Computed values

According to PBEsol + Landauer transport, the Σ9 (11 11 -1)/(-1-11)[1-10] asymmetric tilt grain boundary in fcc Rh (remark: the same calculation in r2SCAN missed its lab check) has a resistance-area product of 0.408 fΩ m², a mean electron reflectivity seen from the (11 11 -1) grain of 48.9 %, a mean electron reflectivity seen from the (-1-11) grain of 46.6 % and a specific Landauer conductance (per unit area) of 1.172 ×10¹⁵ S/m².
At the r2SCAN + Landauer transport level, the Σ33 (225)[1-10] symmetric tilt grain boundary in bcc Ta (remark: this method missed its lab check; may depend on the cell's size) shows a resistance-area product of 0.692 fΩ m², a mean reflection coefficient for electrons of 54.5 % and a specific Landauer conductance (per unit area) of 0.7886 ×10¹⁵ S/m².
At the PBEsol + Landauer transport level, the Σ9(111)/(-1-15)[1-10] asymmetric tilt GB in fcc Ir (remark: the same calculation in r2SCAN missed its lab check) shows a resistance-area product of 0.508 fΩ m², a mean electron reflectivity seen from the (111) grain of 48.3 %, a mean electron reflectivity seen from the (-1-15) grain of 52.0 % and a specific Landauer conductance (per unit area) of 0.9875 ×10¹⁵ S/m².
At the r2SCAN + Landauer transport level, the a fault with a vector of about [0.43 -0.36 0.5], which began as the Al-rich antiphase boundary on (2 1 0) with displacement vector 1/2[1 -1 1] in CsCl-type IrAl (remark: this method missed its lab check on pure metals' clean boundaries; it slid to another displacement vector as it relaxed) shows a resistance-area product of 4.61 fΩ m², a mean reflection coefficient for electrons of 59.0 % and a specific Landauer conductance (per unit area) of 0.1280 ×10¹⁵ S/m².
According to r2SCAN + Landauer transport, the Σ85 (920)[001] symmetric tilt grain boundary in fcc Cu (remark: this method missed its lab check) has a resistance-area product of 0.122 fΩ m², a mean reflection coefficient for electrons of 12.1 % and a specific Landauer conductance (per unit area) of 0.9958 ×10¹⁵ S/m².
According to LAK + Landauer transport, the asymmetric 61.9° grain boundary (1 -5 5)/(-7 -1 1) (Σ17) in fluorite CoSi2 (remark: the same calculation in r2SCAN missed its lab check on pure metals' clean boundaries; may depend on the cell's size; a form of nearly equal energy has another resistance; may not be converged) has a resistance-area product of 3.09 fΩ m², a mean electron reflectivity seen from the (1 -5 5) grain of 71.1 %, a mean electron reflectivity seen from the (-7 -1 1) grain of 70.7 % and a specific Landauer conductance (per unit area) of 0.2296 ×10¹⁵ S/m².
According to PBEsol + Landauer transport, the MnP-type NiSi(010) / C11b WSi2(110) junction (listed from the bottom up, matched at 5:8 surface cells, strained by up to 2.2%, each crystal's close-packed rows turned from the last one's by 2°) (remark: the same calculation in r2SCAN missed its lab check on sharp joins of pure metals; an idealized interface; sensitive to the cell, as the crystal has few channels) has a resistance-area product of 10.0 fΩ m², a mode-averaged reflection probability of electrons injected from the bottom NiSi electrode of 88.1 %, a mean electron reflection probability for incidence from the upper WSi2 of 47.9 % and a specific Landauer conductance (per unit area) of 0.06788 ×10¹⁵ S/m².
According to r2SCAN + Landauer transport, the hcp Ru(0001) / one sheet of graphene / fcc Rh(111) junction (bottom to top, 13:16:13 surface-cell match, max strain 0.8%, close-packed rows of each layer rotated 14° then 14° from the layer below, zigzag rows for the sheet) (remark: this method missed its lab check on sharp joins of pure metals; an idealized interface; a layer is distorted or partly rebuilt) has a resistance-area product of 2.13 fΩ m², an average probability that an electron coming from the lower Ru is reflected of 77.7 %, a mean reflection coefficient for electrons arriving from the top Rh layer of 82.9 % and a specific Landauer conductance (per unit area) of 0.3769 ×10¹⁵ S/m².
According to PBEsol + Landauer transport, the fcc Cu(111) / 1 atomic plane of bcc Mo(110) / fcc Cu(111) junction (listed from the bottom up, matched at 10:8:10 surface cells, strained by up to 1.1%, each crystal's close-packed rows turned from the last one's by 6° then 6°, the two leads aligned) (remark: the same calculation in r2SCAN missed its lab check on sharp joins of pure metals; an idealized interface) has a resistance-area product of 0.572 fΩ m², a mean reflection coefficient for electrons of 38.8 % and a specific Landauer conductance (per unit area) of 0.6786 ×10¹⁵ S/m².
At the LAK + Landauer transport level, the Σ7 (21-30) twin boundary in WC-type WC (remark: the same calculation in r2SCAN missed its lab check on pure metals' clean boundaries) shows a resistance-area product of 15.7 fΩ m², a mean reflection coefficient for electrons of 76.1 % and a specific Landauer conductance (per unit area) of 0.04837 ×10¹⁵ S/m².
At the LAK + Landauer transport level, the bcc W(110) / 28.2 O atoms per nm² / bcc W(110) junction (listed from the bottom up, close-packed rows parallel) (remark: the same calculation in r2SCAN missed its lab check on sharp joins of pure metals; an idealized interface; a lower structure may exist) shows a resistance-area product of 106 fΩ m², a mean reflection coefficient for electrons of 98.7 % and a specific Landauer conductance (per unit area) of 0.009285 ×10¹⁵ S/m².
At the PBEsol + Landauer transport level, the Σ51 (117)[1-10] symmetric tilt grain boundary in rock-salt TiN (remark: the same calculation in r2SCAN missed its lab check on pure metals' clean boundaries) shows a resistance-area product of 1.83 fΩ m², a mean reflection coefficient for electrons of 67.9 % and a specific Landauer conductance (per unit area) of 0.3717 ×10¹⁵ S/m².
According to PBEsol + Landauer transport, the fcc Al(111)/N/fcc Al(111) junction with 8 N atoms per nm² (bottom layer named first, in-plane close-packed rows parallel, upper lead aligned with lower lead) (remark: the same calculation in r2SCAN missed its lab check on sharp joins of pure metals; an idealized interface) has a resistance-area product of 0.822 fΩ m², a mean reflection coefficient for electrons of 54.8 % and a specific Landauer conductance (per unit area) of 0.6667 ×10¹⁵ S/m².
According to LAK + Landauer transport, a junction of two C11b-phase MoSi2(110) electrodes with interfacial F at an areal density of 11.3 atoms nm⁻² (stacking from bottom to top, close-packed rows parallel) (remark: the same calculation in r2SCAN missed its lab check on sharp joins of pure metals; an idealized interface; sensitive to the cell, as the crystal has few channels) has a resistance-area product of 685 fΩ m², a mean reflection coefficient for electrons of 98.6 % and a specific Landauer conductance (per unit area) of 0.001440 ×10¹⁵ S/m².
At the r2SCAN + Landauer transport level, the (113)/[1-10] STGB in C11b WSi2 (remark: this method missed its lab check on pure metals' clean boundaries; sensitive to the cell, as the crystal has few channels; may not be converged) shows a resistance-area product of 23.3 fΩ m², a mean reflection coefficient for electrons of 78.0 % and a specific Landauer conductance (per unit area) of 0.03349 ×10¹⁵ S/m².
At the LAK + Landauer transport level, the fcc Cu(111) / Ca-terminated CrB-type CaSi(010) junction (stack given from the bottom up, 6/2 in-plane cell matching, maximum strain 1.9%, parallel close-packed rows) (remark: the same calculation in r2SCAN missed its lab check on sharp joins of pure metals; an idealized interface; sensitive to the cell, as the crystal has few channels; a lower structure may exist) shows a resistance-area product of 8.55 fΩ m², an average probability that an electron coming from the lower Cu is reflected of 92.5 %, a mean electron reflection probability for incidence from the upper CaSi of 49.7 % and a specific Landauer conductance (per unit area) of 0.08314 ×10¹⁵ S/m².
At the LAK + Landauer transport level, the Σ13 (431)[-111] symmetric tilt grain boundary in bcc Nb (remark: the same calculation in r2SCAN missed its lab check) shows a resistance-area product of 0.578 fΩ m², a mean reflection coefficient for electrons of 51.6 % and a specific Landauer conductance (per unit area) of 0.8930 ×10¹⁵ S/m².
According to r2SCAN + Landauer transport, the hcp Ru(0001) / about 7 Å of melt-quenched RuO2 / hcp Ru(0001) junction (lowest-energy of 3 small samples, layers listed bottom to top, close-packed rows parallel) (remark: this method missed its lab check on sharp joins of pure metals; a learned potential made the glass; the film has reacted with the leads) has a resistance-area product of 3.84 fΩ m², a mean reflection coefficient for electrons of 86.7 % and a specific Landauer conductance (per unit area) of 0.2256 ×10¹⁵ S/m².
At the r2SCAN + Landauer transport level, the hcp Ru(0001) / Pnma Ru2Si(010) junction (stack order bottom → top, 12:2 coincidence-lattice match, strained by at most 2.6%, twist angle 5° between consecutive crystals' close-packed rows) (remark: this method missed its lab check on sharp joins of pure metals; an idealized interface) shows a resistance-area product of 1.13 fΩ m², an average probability that an electron coming from the lower Ru is reflected of 70.6 %, a mean electron reflection probability for incidence from the upper Ru2Si of 40.4 % and a specific Landauer conductance (per unit area) of 0.4915 ×10¹⁵ S/m².
According to PBEsol + Landauer transport, the Σ5 (430)/(100)[001] asymmetric tilt grain boundary in CsCl-type RhAl (remark: the same calculation in r2SCAN missed its lab check on pure metals' clean boundaries) has a resistance-area product of 3.80 fΩ m², a mean electron reflectivity seen from the (430) grain of 61.1 %, a mean electron reflectivity seen from the (100) grain of 65.5 % and a specific Landauer conductance (per unit area) of 0.1665 ×10¹⁵ S/m².
At the PBEsol + Landauer transport level, the Σ13 (431)[-111] symmetric tilt grain boundary in L12 Al3Sc (remark: the same calculation in r2SCAN missed its lab check on pure metals' clean boundaries) shows a resistance-area product of 1.74 fΩ m², a mean reflection coefficient for electrons of 49.8 % and a specific Landauer conductance (per unit area) of 0.2861 ×10¹⁵ S/m².
According to PBEsol + Landauer transport, the hcp Ru(0001) / one sheet of 2H-TaS2 / hcp Ru(0001) junction (bottom to top, 13:9:13 surface-cell match, max strain 1.3%, close-packed rows of each layer rotated 14° then 14° from the layer below, zigzag rows for the sheet) (remark: the same calculation in r2SCAN missed its lab check on sharp joins of pure metals; an idealized interface) has a resistance-area product of 5.01 fΩ m², a mean reflection coefficient for electrons of 89.3 % and a specific Landauer conductance (per unit area) of 0.1781 ×10¹⁵ S/m².
According to PBEsol + Landauer transport, the Σ9 (221)[1-10] symmetric tilt grain boundary in CsCl-type RuAl (remark: the same calculation in r2SCAN missed its lab check on pure metals' clean boundaries) has a resistance-area product of 0.809 fΩ m², a mean reflection coefficient for electrons of 52.7 % and a specific Landauer conductance (per unit area) of 0.6513 ×10¹⁵ S/m².
At the PBEsol + Landauer transport level, the CsCl-type NiAl(110) / about 10 Å of melt-quenched W2C / CsCl-type NiAl(110) junction (the lowest in energy of 3 small samples, listed from the bottom up, close-packed rows parallel) (remark: the same calculation in r2SCAN missed its lab check on sharp joins of pure metals; a learned potential made the glass; the film is partly ordered) shows a resistance-area product of 2.76 fΩ m², a mean reflection coefficient for electrons of 74.3 % and a specific Landauer conductance (per unit area) of 0.2691 ×10¹⁵ S/m².
At the LAK + Landauer transport level, the CsCl-type NiAl(110) / 6 atomic planes of Ta-terminated anti-CdI2-type Ta2N(0001) / CsCl-type NiAl(110) junction (listed from the bottom up, matched at 8:11:8 surface cells, strained by up to 3.2%, each crystal's close-packed rows turned from the last one's by 8° then 8°) (remark: the same calculation in r2SCAN missed its lab check on sharp joins of pure metals; an idealized interface) shows a resistance-area product of 2.18 fΩ m², a mean reflection coefficient for electrons of 69.2 % and a specific Landauer conductance (per unit area) of 0.3181 ×10¹⁵ S/m².
According to PBEsol + SOC + Landauer transport, the junction with 4 monolayers of bcc Nb(110) between two fcc Ir(111) electrodes (written from the bottom layer up, lattice-matched with 6:5:6 surface cells, strains up to 0.8%, close-packed rows misoriented by 19° at the lower interface and 19° at the upper, upper lead in the same crystal orientation as the lower) (remark: the same calculation in r2SCAN missed its lab check on sharp joins of pure metals; an idealized interface) has a resistance-area product of 1.52 fΩ m², a mean reflection coefficient for electrons of 73.3 % and a specific Landauer conductance (per unit area) of 0.4822 ×10¹⁵ S/m².
At the LAK + Landauer transport level, the fcc Cu(111) / Al3-terminated C15 Al2Ca(111) junction (stack order bottom → top, 19:4 coincidence-lattice match, strained by at most 1.2%, twist angle 23° between consecutive crystals' close-packed rows) (remark: the same calculation in r2SCAN missed its lab check on sharp joins of pure metals; an idealized interface; a layer is distorted or partly rebuilt) shows a resistance-area product of 1.00 fΩ m², an average probability that an electron coming from the lower Cu is reflected of 60.1 %, a mean electron reflection probability for incidence from the upper Al2Ca of 28.6 % and a specific Landauer conductance (per unit area) of 0.4437 ×10¹⁵ S/m².
According to LAK + Landauer transport, the Si-terminated fluorite CoSi2(111) / one sheet of graphene / Si-terminated fluorite CoSi2(111) junction (listed from the bottom up, matched at 3:7:3 surface cells, each crystal's close-packed rows turned from the last one's by 11° then 11°, the two leads aligned, taking the sheet's zigzag rows) (remark: the same calculation in r2SCAN missed its lab check on sharp joins of pure metals; an idealized interface) has a resistance-area product of 30.8 fΩ m², a mean reflection coefficient for electrons of 96.2 % and a specific Landauer conductance (per unit area) of 0.03121 ×10¹⁵ S/m².
At the LAK + Landauer transport level, the fcc Rh(001) / fcc Ir(001) interface (bottom layer first, strain at most 0.6%, close-packed rows parallel) (remark: the same calculation in r2SCAN missed its lab check; an idealized interface) shows a resistance-area product of 0.0839 fΩ m², an average probability that an electron coming from the lower Rh is reflected of 22.1 %, a mean reflection coefficient for electrons arriving from the top Ir layer of 8.77 % and a specific Landauer conductance (per unit area) of 1.842 ×10¹⁵ S/m².
At the r2SCAN + Landauer transport level, the (31-44) twin boundary in hcp Hf (remark: this method missed its lab check) shows a resistance-area product of 2.30 fΩ m², a mean reflection coefficient for electrons of 54.7 % and a specific Landauer conductance (per unit area) of 0.2381 ×10¹⁵ S/m².
At the PBEsol + Landauer transport level, the fcc Cu(111) / Mo-terminated A15 Mo3Si(001) junction (stack order bottom → top, 17:4 coincidence-lattice match, strained by at most 1.9%, twist angle 7° between consecutive crystals' close-packed rows) (remark: the same calculation in r2SCAN missed its lab check on sharp joins of pure metals; an idealized interface; a lower structure may exist) shows a resistance-area product of 1.90 fΩ m², an average probability that an electron coming from the lower Cu is reflected of 69.9 %, a mean electron reflection probability for incidence from the upper Mo3Si of 57.6 % and a specific Landauer conductance (per unit area) of 0.3352 ×10¹⁵ S/m².
At the LAK + Landauer transport level, the bcc Mo(110) / 7.5 F atoms per nm² / CsCl-type NiAl(110) junction (stack order bottom → top, 9:6 coincidence-lattice match, strained by at most 2.5%, twist angle 16° between consecutive crystals' close-packed rows) (remark: the same calculation in r2SCAN missed its lab check on sharp joins of pure metals; an idealized interface; a lower structure may exist) shows a resistance-area product of 2.56 fΩ m², an average probability that an electron coming from the lower Mo is reflected of 73.5 %, a mean electron reflection probability for incidence from the upper NiAl of 72.8 % and a specific Landauer conductance (per unit area) of 0.2860 ×10¹⁵ S/m².